With r2SCAN ΔSCF on r2SCAN+rVV10 geometries, we obtain for a surface Ru atom (bonded to 9 Ru, and to Cl and Nb of the adsorbate; 0.1 Å above the adsorbate-free surface's top heavy atom; one of 2 alike) beside intact adsorbed NbCl5 on bare Ru(0001) (coverage 0.99 per nm²) (remark: its lab check passed, but had no case like this) a Ru 3d5/2 core-level binding energy (CLBE, Fermi-level reference, aligned to one measured peak) of 279.75 eV, a Ru 3d5/2 binding energy shift relative to the substrate peak of -0.25 eV, an initial-state contribution to the Ru 3d5/2 core-level shift relative to the substrate peak of -0.21 eV and a screening component of the substrate-referenced ruthenium 3d5/2 binding-energy shift of -0.04 eV.